DFT results

r2SCAN+rVV10 run on antiperovskite La3InO, (110)-oriented surface, terminated by a half layer of La over LaInO finished: electron work function = 2.79 eV
r²SCAN run on tetragonal Ag4CuF5 (space group I4/m), (110)-oriented surface, terminated by a half layer of F over CuF finished: electron work function = 6.94 eV
r²SCAN run on hexagonal SmMgPd (space group P-62m), (11-20)-oriented surface, terminated by a half layer of Mg over 2 Mg finished: electron work function = 3.27 eV
r²SCAN run on orthorhombic Ca3MgIn (space group Cmcm), (010)-oriented surface, terminated by 2 Ca over MgIn finished: electron work function = 2.74 eV